Formula, Symmetry, Case, Method, Result
SrCuGe, "Imm2, no. 44", -, r²SCAN, density of states at the Fermi energy 0.31 per eV per atom
(NH₄)₃Zr₂(SO₄)F₉·2H₂O, "C2/m, no. 12", -, r2SCAN+rVV10, electron mass parallel to the b-axis 31 m_e; effective electron mass in the a direction 42 m_e
ordered Hg₀.₅Cd₀.₅S, "P-4m2, no. 115", -, r2SCAN+rVV10, ratio of bulk modulus to shear modulus 4.33; longitudinal wave velocity 3.63 km/s; shear wave velocity 1.53 km/s; average acoustic velocity 1.73 km/s; TD 175 K; amorphous limit of the lattice thermal conductivity 0.43 W/(m K)
Mg2Pd5Pt, Pbam, -, r²SCAN, N_4d(EF) of Pd in states/(eV·Pd atom) 0.90; N_5d(EF) of Pt in states/(eV·Pt atom) 1.14
AuSb2As, Pmm2, 121Sb Mössbauer spectrum, r²SCAN, average isomer shift relative to InSb -2.59 mm/s
C₁₆H₂₂N₁₀O₁₀, "P-1, no. 2", -, r2SCAN+rVV10, 11 component of the elastic stiffness tensor in Voigt notation 25.2 GPa; 12 component of the elastic stiffness tensor in Voigt notation 4.1 GPa; 13 component of the elastic stiffness tensor in Voigt notation 8.6 GPa; 22 component of the elastic stiffness tensor in Voigt notation 21.0 GPa; 23 component of the elastic stiffness tensor in Voigt notation 12.7 GPa; 33 component of the elastic stiffness tensor in Voigt notation 46.9 GPa
K₂CaInSb₂, "Ibam, no. 72", -, r2SCAN+rVV10, principal EFG component Vzz at the K site -0.72 ×10²¹ V/m²; asymmetry parameter η of the K EFG tensor 0.78; size of the K NMR quadrupolar coupling CQ 1.05 MHz; highest nuclear quadrupole resonance frequency of potassium 0.576 MHz; principal EFG component Vzz at the Ca site -0.90 ×10²¹ V/m²; asymmetry parameter η of the Ca EFG tensor 0.40
C₆H₆BrCdNO₃, "P-1, no. 2", -, r2SCAN+rVV10 shifted to the HSE06 gap, refractive index in the long-wavelength limit 1.74; electronic contribution to the dielectric constant 3.02; index of refraction n for 589 nm light 1.77; long-wavelength Δn 0.251; optical anisotropy Δn (589 nm) 0.278; constringence 30
KZnPO₄ (potassium zinc orthophosphate), "Pna2₁, no. 33", -, r²SCAN, hydrostatic pressure coefficient of the energy gap 76.8 meV/GPa; calculated slope of Eg versus the natural logarithm of volume -3.01 eV; calculated volume deformation potential of the minimum direct band gap -3.12 eV; hydrostatic bulk modulus 39.2 GPa
La₂NiTiS₅, "Cmc2₁, no. 36", -, r²SCAN, hydrostatic bulk modulus 80.4 GPa
Rb2KPuF6, P21/c, -, HSE, "calculated smallest direct band-gap energy Eg,dir 3.63 eV"
Ti₂Ru₃Sb₂, "R3m, no. 160", -, r²SCAN, effective mass of electrons 0.79 m_e
Cs5AgI4, I4/mmm, -, r2SCAN+rVV10, electron DOS mass mde 1.4 m_e; effective density of states in the conduction band at 300 K 4.2e+19 cm^-3; energy separation between the two lowest conduction bands 0.77 eV; valence-band hole effective mass 1.1 m_e; valence band DOS mass 2.6 m_e; Nv at 300 K 1e+20 cm^-3
CoPa2ZrS5, Cmc21, -, r²SCAN, plasma frequency ωp 1.51 eV; Fermi-surface rms average of vF 2.16 ×10⁵ m/s; ρ0 × λ 52.7 ×10⁻¹⁶ Ω m²; lowest plasma frequency ωp 0.46 eV; Drude plasma energy (maximum over directions) 2.41 eV; product of bulk resistivity and mean free path (ρ0λ) along the optimal axis 22.1 ×10⁻¹⁶ Ω m²
C₁₇H₁₆N₂O₃, "P-1, no. 2", -, r2SCAN+rVV10 shifted to the HSE06 gap, refractive index in the long-wavelength limit 1.82; electronic contribution to the dielectric constant 3.30; index of refraction n for 589 nm light 1.92; long-wavelength Δn 0.318; optical anisotropy Δn (589 nm) 0.514; threshold energy for direct absorption of 1 per micrometer 2.08 eV
Sc4RuRh2, R-3m, -, r²SCAN, mean Bader atomic volume of scandium 11.6 Å^3; mean Bader atomic volume of ruthenium 22.7 Å^3; mean Bader atomic volume of rhodium 30.3 Å^3